Formula  Symmetry  Method  Remark  Energy of mixing from RbKPb2Sb2 and RbNaPb2Sb2 in the P3m1 structure [meV/atom]
Rb2KNaPb4Sb4  Cm  BEEF-vdW  doubtful: it includes the strain energy of another functional's geometry  5.563